First-principles data

| Crystal | Symmetry | Method | r2SCAN electron mean free path at 300 K [nm] |
|---|---|---|---|
| LaNiAs | P-6m2 | phonons alone in r2SCAN, at 300 K | 7.3 |
| Li$_{2}$LaAl$_{4}$ | R$\bar{3}$m | phonons alone in r2SCAN, at 300 K | 8.1 |